Simulation summary

Task: estimate the r2SCAN result for rhombohedral BiSc(BO₃)₂ in #148.
Answer: heat of formation -2.63 eV atom⁻¹

Q: What does r2SCAN+rVV10 give for the (110) facet of orthorhombic Rb₂GeCl₄ in #62?
A: The surface energy σ is 0.26 J/m^2.

Task: estimate the r2SCAN result for the (001) facet of tetragonal Ti-Mo-Au compound TiMo₂Au in #131 (remark: on (001), O next to Ti, H to Au and Ti).
Answer: r²SCAN barrier height ΔE‡ for dissociating adsorbed H₂O 0.30 eV and r²SCAN transition state energy for dissociative chemisorption of H₂O -0.79 eV

Q: What does r2SCAN give for cubic BaSrHfGeO₆ in #216?
A: The crystallographic density D_x is 7.47 g/cm³, the decomposition energy (negative if stable) is 40 meV per atom and the cohesive energy of the solid is 6.16 eV atom⁻¹.

Task: estimate the r2SCAN result for the (112) facet of monoclinic Sr₂MgTeO₆ in #12.
Answer: valence band maximum below the vacuum level 6.25 eV

Task: estimate the HSE06 with spin-orbit coupling result for triclinic CuAu₇(SeO₃)₈ in #2.
Answer: HSE06+SOC band gap 0.76 eV, valence-band-edge spin splitting calculated with HSE06 0.000 meV, VBM k-linear spin-splitting strength (HSE06+SOC) 0.00 eV Å, Rashba contribution to the spin texture at the valence band edge (HSE06) 0.00 %, CB-edge spin splitting Δ_c from HSE06 0.000 meV and linear spin-splitting coefficient at the conduction band minimum (HSE06) 0.00 eV Å

Q: What does r2SCAN give for the (001) facet of monoclinic NiTi₂S₄ (nickel titanium sulfide) in #12?
A: The surface energy σ is 0.53 J/m^2.

Task: estimate the r2SCAN result for trigonal Fe₂Sb (iron antimonide) in #164 (remark: the magnetic order is undecided).
Answer: magnetic moment per atom 1.84 μB/atom

Q: What does r2SCAN+rVV10 give for tetragonal Y₅SiTe₄ in #87?
A: The crystallographic density D_x is 5.78 g/cm³, the decomposition energy (negative if stable) is 17 meV per atom, the cohesive energy of the solid is 5.16 eV atom⁻¹ and the DOS at E_F is 0.48 per eV per atom.

Q: What does r2SCAN give for the (100) facet of tetragonal Ta-Nb-W-Re compound Ta₄NbWRe₄ in #139?
A: The work function is 4.76 eV.

Task: estimate the r2SCAN result for a neutral Al vacancy in Al2Ti4N3 in P-3m1.
Answer: net moment change per monovacancy (ΔM_vac) 0.00 μB

Task: estimate the r2SCAN result for the (101̄2) facet of trigonal WNiP₈ (tungsten nickel phosphide) in #163 (spin-restricted).
Answer: surface energy σ 1.06 J/m^2

Q: What does HSE06 give for trigonal SrY₃Si₈CN₁₃ in #143?
A: The calculated VBM–CBM gap is 4.38 eV.

Task: estimate the r2SCAN result for orthorhombic HfSnO₄ (hafnium tin oxide) in #18.
Answer: calculated direct gap E_g^dir 3.81 eV

Task: estimate the r2SCAN+rVV10 result for triclinic Na₇Ga₉S₁₆ (sodium gallium sulfide) in #1.
Answer: modulus of rigidity 18 GPa and Young's modulus (Y) 47 GPa

Q: What does r2SCAN give for tetragonal Sc-Mg-Cu compound Sc₅MgCu₄ in #83?
A: The crystallographic density D_x is 4.51 g/cm³, the decomposition energy (negative if stable) is 18 meV per atom, the cohesive energy of the solid is 3.95 eV atom⁻¹ and the DOS at E_F is 0.77 per eV per atom.

Q: What does r2SCAN+rVV10 give for orthorhombic Cu₂HgSnTe₄ (copper mercury tin telluride) in #33?
A: The heat of formation is -0.13 eV atom⁻¹.

Task: estimate the r2SCAN+rVV10 result for orthorhombic Li₂HgSnSe₄ (lithium mercury tin selenide) in #31 (elements: metals).
Answer: formation energy E_f of the most favorable swap defect between two different elements 0.19 eV

Q: What does r2SCAN give for the (001) facet of monoclinic Ba₂NiGe₂ (barium nickel germanide) in #11?
A: The surface energy σ is 0.34 J/m^2.

Q: What does r2SCAN give for Mg3InTi12N12S6 in P-31m?
A: The crystallographic density D_x is 4.33 g/cm³, the decomposition energy (negative if stable) is 171 meV per atom, the cohesive energy of the solid is 5.67 eV atom⁻¹ and the DOS at E_F is 0.31 per eV per atom.

Task: estimate the HSE06 result for monoclinic Ca₉Si₄O₁₆(O₂) in #4.
Answer: calculated VBM–CBM gap 5.06 eV

Task: estimate the r2SCAN result for LiWAsO6 in P42nm.
Answer: average volume per atom 10.0 Å3/atom

Q: What does r2SCAN give for the (0001) surface of Ti2NbAu2B4 in P-3m1?
A: The E_ad (intact H₂O, r2SCAN) is -0.27 eV.

Q: What does r2SCAN+rVV10 give for triclinic Zn₁₂Sn₅Si₇N₂₄ in #1?
A: The bulk elastic modulus is 187 GPa.

Task: estimate the rev-vdW-DF2 result for tetragonal RbZr₃Te₂ (rubidium zirconium telluride) in #129.
Answer: average volume per atom 34.9 Å3/atom

Q: What does HSE06 give for rhombohedral AcP (actinium phosphide) in #166?
A: The calculated VBM–CBM gap is 0.65 eV.

Task: estimate the DD-RSH-CAM with spin-orbit coupling result for cubic La₃Bi₅O₁₂ (lanthanum bismuth oxide) in #217.
Answer: calculated VBM–CBM gap 4.70 eV

Task: estimate the r2SCAN result for orthorhombic Zr-Hg-Al compound ZrHg₂Al₅ in #51.
Answer: crystallographic density D_x 6.74 g/cm³, decomposition energy (negative if stable) 111 meV per atom, cohesive energy of the solid 3.22 eV atom⁻¹ and DOS at E_F 0.39 per eV per atom

Task: estimate the RPBE result for Pd2S in P-3m1 (remark: +0.10 eV on another face).
Answer: DFT (RPBE) adsorption energy for H* -0.26 eV

Task: estimate the r2SCAN+rVV10 result for tetragonal K-Pt-In compound KPt₂In₂ in #139.
Answer: average volume per atom 23.2 Å3/atom

Q: What does HSE06 give for rhombohedral ordered YbTe₀.₈S₀.₂ in #166?
A: The calculated direct gap E_g^dir is 1.25 eV.

Q: What does r2SCAN+rVV10 give for orthorhombic ordered InSb₀.₂₅As₀.₇₅ in #31?
A: The modulus of rigidity is 26 GPa and the Young's modulus (Y) is 68 GPa.